Simulation summary

1. (100) surface of silicon, initially bare with p(2×2) buckled dimers, after addition of 13.5 fluorine atoms per square nanometer, one impact of a neutral 25 eV Xe atom, incident along the normal, aimed at a point 0.1 Å from the highest Si atom, on a line that passes 1.30 Å from F 0.8 Å above the top and 1.50 Å from F 0.6 Å above the top, slab at 0 K, at the moment of the greatest force on the projectile: r2SCAN+rVV10 on r2SCAN geometries (remark: not checked against measurements; one trajectory, not a mean) E_pot − E_pot(slab at rest, projectile at ∞) 8.74 eV